DFT results

Al(CH3CH(CH2)CH3)Cl adsorbed on Al-terminated θ-CuAl2(001) by r2SCAN+rVV10//rev-vdW-DF2 (remark: the same calculation in rev-vdW-DF2 missed its lab check) => formation energy relative to Al(s), CH4(g), HCl(g) and H2(g) 0.60 eV
reaction Ru(CH2CHCHCH2)(PhEt)* → Ru(CH2CHCHCH2)* + PhEt* on Ru(0001) precovered with 0.6 PhEt per nm², 1.59 nm² cell, PhEt: ethylbenzene by rev-vdW-DF2 (remark: this method missed its lab check on clean surfaces' barriers) => activation energy from the adsorbed reactant 0.19 eV, TS energy vs. gas-phase reactant -2.60 eV
amorphous Ga-Zn-O with Ga:Zn = 1:1, Zn atom (neighbours O at 1.93, 1.98 and 2.10 Å; nearest metal Ga at 2.84 Å; 1.86 Å from the defect) at an O vacancy (charge +1; the missing O was bonded to 2 Ga and 2 Zn; nearest metals Zn at 1.9 Å, Ga at 2.0 Å, Ga at 2.5 Å, Zn at 2.6 Å and Zn at 3.1 Å) by r²SCAN (remark: not checked against measurements; a learned potential made the glass; the isotropic part lacks core polarization; this form is never the stable one in HSE06) => ⁶⁷Zn isotropic hf coupling 247 MHz, ⁶⁷Zn hyperfine tensor eigenvalue closest to zero 236 MHz, intermediate-magnitude ⁶⁷Zn A-tensor principal component 238 MHz, principal value of A(⁶⁷Zn) with the largest magnitude 266 MHz
unmodified HfO2(-111) in the monoclinic phase, ordered monolayer of the amine C8H19N (R-NH2 → RNH2*, R = octyl), packing density 4.58 molecules/nm², 2 per supercell by BEEF-vdW on rev-vdW-DF2 geometries (remark: this kind of calculation missed its lab check; such changes were mostly too negative) => change in work function after coating, taken as the vacuum-level step with band bending neglected -2.70 eV
bare Cu(111) surface, ordered monolayer of the thiol C12H10S (R-SH → RS* + ½ H2, R = biphenyl-4-yl), packing density 5.21 molecules/nm², 2 per supercell by rev-vdW-DF2 (remark: this kind of calculation missed its lab check; without the metal adatoms that real thiolates bind; such changes were mostly too negative) => work function shift relative to the uncoated surface -1.62 eV
amorphous In-Zn-O with In:Zn = 1:2, In atom (neighbours O at 2.17, 2.19, 2.20, 2.21, 2.23 and 2.32 Å; nearest metal Zn at 3.09 Å; 6.02 Å from the defect) at an O vacancy (charge +1; the missing O was bonded to 1 In and 3 Zn; nearest metals In at 2.2 Å, Zn at 2.4 Å, Zn at 2.5 Å, Zn at 2.6 Å and Zn at 3.3 Å) by r²SCAN (remark: a learned potential made the glass; the structure isn't a minimum in HSE06; it may ionize in a larger cell; this form is never the stable one in HSE06) => integrated s spin density within the atom's PAW sphere 0.001 electrons, p contribution to the atom's net spin in its projector augmented-wave (PAW) sphere 0.001 electrons, d spin density integrated over the atom's PAW sphere 0.000 electrons
reaction H2* + Cl* → HCl* + H* on Mo(110) precovered with 8.9 Cl per nm², periodic surface cell of 1.12 square nanometres by harmonic transition-state theory on optB88-vdW//rev-vdW-DF2 (remark: the same calculation in rev-vdW-DF2 missed its lab check on clean surfaces' barriers; the layer rearranges into a higher form than its reference, and a lower one may exist; the barrier may be too high, as the path starts above the reactants' lowest state) => lg(k_rev/s⁻¹) at 300 °C, site-normalised, unit coverages 5.7
Si0.5Ge0.5(001) 2×1, H-covered, strained to Si, −2.0%, reaction Si3H8(g) + H* → SiH3* + Si2H6(g) (exchange with a surface group; the molecule's Si atom gives one of its own H atoms to the leaving group, and takes the surface's) at a surface Si atom, 2.36 nm² simulation cell by ωB97M-V//r2SCAN+rVV10 with a CCSD(T) cluster correction (remark: not checked against measurements; one random arrangement of the alloy) => precursor-state adsorption energy before reaction (negative = bound) -0.59 eV, overall reaction energy, from separated reactants to separated products -0.28 eV, energy change from separated reactants to products still adsorbed on the surface -0.55 eV, E_des (product) 0.27 eV
α-quartz SiO2 [P3221], P on Si's site next to Zr on Si's site, charge +1, atom: O with 1 P at 1.51 Å and 1 Zr at 2.03 Å, 1.5 Å from the defect by r²SCAN => O Bader charge q (ground state) -1.46 e, Bader charge difference Δq of O (defective minus pristine crystal) 0.16 e
beta-Si3N4, Ta incorporated on the Si sublattice (TaSi), total magnetization (μB): 1 for q = -2, 0 for q = -3 by HISS (remark: such values missed their lab check) => vertical photoionization energy for electron emission from charge state -3 2.32 eV, vertical optical emission energy, defect to valence band, charge -3 before capture 4.30 eV
amorphous In-Ga-Zn-O (In:Ga:Zn = 5:1:3), Zn atom (bonded to 4 O; to 5 O without the defect; 2.56 Å from the defect) at an O vacancy (charge 0; the missing O was bonded to 2 In and 2 Zn; nearest metals In at 1.4 Å, Zn at 1.8 Å, Zn at 2.6 Å, In at 2.6 Å and Zn at 3.1 Å) by r²SCAN (remark: not checked against measurements; a learned potential made the glass; with the core hole its sign may differ) => Zn 1s binding energy shift without final-state effects, relative to the Zn average in the defect-free film 0.28 eV, initial-state contribution to the Zn 1s binding energy shift, referenced to the same atom with no defect present 0.57 eV
gaseous HfCl2(OMe)2, name: dichlorodimethoxohafnium by ωB97M-V without VV10//ωB97X-D3(BJ) (remark: not checked against measurements) => electronic contribution to the mean static polarizability 15.3 Å3
La-doped tetragonal (P42/nmc) Hf0.5Zr0.5O2 with La on 6.25% of cation sites and compensating vacancies on 1.56% of O sites, on a (111) polar-phase template at +1% epitaxial strain, in its own energetically favored orientation, one Hf15Zr15La2O63 quasirandom configuration by LDA (remark: the same calculation in r2SCAN+rVV10 missed its lab check; the tetragonal cell is distorted, and is tetragonal only on average) => energy referenced to the polar Pca21 film 5.1 meV per formula unit
MnP-type NiSi (101) twin boundary with S in place of Si, solute concentration per unit boundary area: 0.99 nm⁻² by RPBE (remark: not checked against measurements; a lower structure may exist) => segregation energy at the most favourable site relative to the corresponding bulk NiSi site, negative if bound -0.25 eV
hydrolytic cleavage of the Si-C bond in aqueous Si(OSiH3)(OH)2-CH3 (a cluster representing a low-k OSG dielectric), 3 further explicit waters, in pure water, a second alternative to the lowest path found, dissociative path by ωB97M-V/SMD//B3LYP-D4 (remark: this method missed its lab check; rough, as a constrained structure stands in for a saddle) => overall free-energy barrier ΔG‡ (25 °C, largest climb from the reactants or any earlier minimum) 210.0 kJ/mol
Cu atom inserted into amorphous AlN, charge state q = +1, arithmetic mean over cells by r2SCAN+rVV10 on r2SCAN geometries (remark: not checked against measurements; a learned potential made the glass; a lower path may be missing) => migration energy barrier to a distance of 10 Å, referenced to the lowest site 2.61 eV
atomic oxygen on the bare Ni(100) surface, adsorbate loading of 1.04 per nm² by r2SCAN+rVV10 (remark: this method missed its lab check) => E_ads (negative for stable adsorption) -5.92 eV, E_ads (vs. ½ O2) -3.08 eV
first intermediate in the aqueous cleavage of the Si-H bond of Si-H on the dimer of a nine-atom cage cut from Si(100) and capped with H (a cluster model of silicon) by F⁻, 3 further explicit waters, etchant at 1 mol/L, associative path; at this point: adduct by B3LYP-D4/C-PCM => Si–H distance to the leaving group 1.497 Å, new-bond length d(Si–O) 1.879 Å, angle between the newly formed bond and the leaving-group bond 90 degrees
gaseous trisilylamine (SiH3(NSi2H6)), Si atom (bonded to 3 H and N; one of 3 alike), one molecule in free space by HSE06 ΔSCF on r2SCAN+rVV10 geometries => Si 2p3/2 ionization potential (IP, relative to vacuum, aligned to one experimental line) 107.15 eV, silicon 2p3/2 core-electron binding energy shift (ΔCEBE) from Si bonded to 4 H in gaseous SiH4 0.05 eV
near-interface oxygen vacancy at SiO2/4H-SiC(1-100), at a depth of 3.2 Å in amorphous SiO2 from interface 2, 2-fold coordinated by Si by HSE (remark: one site in one model; this method missed its lab check) => Fermi contact coupling of 29Si at the atom carrying the most spin, charge state +1 -672.1 MHz
a-InGaZnO4 (cooling rate 3 K/ps), Ga atom (bonded to 5 O; 3.91 Å from the defect) at interstitial H (charge -1; as H on metal; nearest metals Zn at 1.7 Å, Zn at 1.9 Å, In at 2.2 Å, Ga at 2.7 Å and Ga at 3.1 Å) by r²SCAN (remark: such values missed their lab check; a learned potential made the glass; usually not the lowest form at this charge; includes a lasting rearrangement of the glass) => ⁷¹Ga NMR quadrupolar coupling parameter C_Q -16.8 MHz, electric-field-gradient (EFG) asymmetry η 0.48
rock salt-type Ga0.75Sc0.25N:In (2.08% of cations), σ = 0, single SQS configuration, Ga35Sc12InN48 by LDA (remark: not checked against measurements) => a-axis lattice parameter 4.264 Å
OH-terminated α-Al2O3(0001) with a bridging-OH coverage of 15.3 per nm², reaction O-H* + Hf(NEt2)4 → O-Hf(NEt2)3* + HNEt2 (first ligand exchange), 1.37 nm² simulation cell by HSE06-D3(BJ)//r2SCAN+rVV10 (remark: r2SCAN+rVV10 missed its lab check on barriers; a higher saddle may lie on the way; includes a rearrangement after desorption) => energetic span δE, max(Ej − Ei) with state j after state i, desorption included 0.75 eV
gas-phase dissociative electron attachment e⁻ + SiH2(OSiMe3) → SiH2⁻ + OSiMe3 by PBE0-D3(BJ)//ωB97X-D3(BJ) (remark: not checked against measurements) => thermochemical onset at 0 K 3.29 eV